Sc6CN2 (C2/m) by linear response in r²SCAN → electron-phonon coupling parameter λel-ph 0.24